First-principles data

At the PBEsol level, a substitutional silicon impurity at the niobium site in monoclinic YNbO4 (substituted fraction x = 1/4) shows a total spin moment m_s of the cell of 1 μ_B and a largest single-site spin moment (m_max) of 0.126 μ_B.